First-principles data

With r2SCAN meta-GGA, we obtain for LaH2F in P6/mmm a formation energy of -1.8 eV/atom.

Calculations on NaLiTaNbO6 in R3 with GGA-PBEsol yield a formation energy of -2.7 eV/atom.

Calculations on CdZn5S3Se3 in Cm with GGA-PBEsol yield a formation energy of -0.7 eV/atom.

Calculations on YLaAl2O6 in P-3m1 with r2SCAN meta-GGA yield a formation energy of -3.5 eV/atom.

With MACE-MPA-0 (machine-learned potential), we obtain for CsKMgSe2 in P-4m2 a formation energy of -0.8 eV/atom.

With GGA-PBE, we obtain for V4Co7Ge6 in Im-3m a formation energy of -0.2 eV/atom.

With SevenNet-l3i5 (machine-learned potential), we obtain for ZrTi3O8 in P3m1 a formation energy of -3.0 eV/atom.

With PET-MAD-S 1.6 (machine-learned potential), we obtain for Ge2Pb5C in Pm (remark: doubtful: it relaxed to a cell whose proportions differ from the given one's by over 8%) a formation energy of 0.5 eV/atom.

With rVV10, we obtain for InB2N2Sb in Cm a formation energy of -0.2 eV/atom.

Calculations on IrNi3GeSi3 in Pm with PW91 (remark: doubtful: it includes the strain energy of another functional's geometry) yield a formation energy of -0.5 eV/atom.

Calculations on In2GaAlS6 in P-6m2 with GGA-PBE yield a formation energy of -0.6 eV/atom.

With r2SCAN meta-GGA, we obtain for Hf2ZrGeO8 in Pmm2 a formation energy of -3.1 eV/atom.